Computed values

| formula | symmetry | case | method | result |
|---|---|---|---|---|
| strontium arsenide (Sr2As) | I4/mmm | point defect P(As), substituted fraction x = 1/10 | r2SCAN meta-GGA | substitution energy 0.31 eV |
| uranium copper oxide (UCuO4) | P2_1/c | (001)-oriented surface, slab thickness = 11.4 Å | GGA-PBEsol | surface energy 0.77 J/m2 |